When an unsupported 8-cation-layer ZrO2 (100) slab cleaved from the tetragonal P42/nmc phase (indexed on a 3.6 × 3.6 × 5.2 Å cell, with 1 NH3 taken up on each face per 37 Å² cell) is calculated with r2SCAN+rVV10 (remark: not checked against measurements; it may have no barrier to the lower form; sensitive to the arrangement of H; only metastable), the magnitude of the difference between its faces' vacuum levels is 0.94 eV.

We ran LDA on r2SCAN+rVV10 geometries on an unsupported 6-cation-layer HfO2 (110) slab cleaved from the tetragonal P42/nmc phase (indexed on a 3.6 × 3.6 × 5.2 Å cell, with 2 HF taken up on each face per 26 Å² cell) (remark: not checked against measurements; it may have no barrier to the lower form; sensitive to the arrangement of H; only metastable) and found that its magnitude of the difference between its faces' vacuum levels is 0.00 eV.

When a free-standing (111) film of 5 cation layers cut from monoclinic (P21/c) Hf0.5Zr0.5O2 (Hf and Zr in alternate planes, with 4 H2O taken up on each face per 49 Å² cell) is calculated with PBEsol on r2SCAN+rVV10 geometries (remark: not checked against measurements; sensitive to the arrangement of H), the magnitude of the difference between its faces' vacuum levels is 0.11 eV.